Computed values

At the r2SCAN+rVV10 level, the reaction Ti(NMe2)4 → Ti(NMe2)3* + NMe2* (dissociative adsorption) on clean (110) surface of InAs (surface supercell of 1.57 nm²) shows a length of the new Ti-As bond in the product of 2.63 Å and a length of the new N-In bond in the product of 2.11 Å.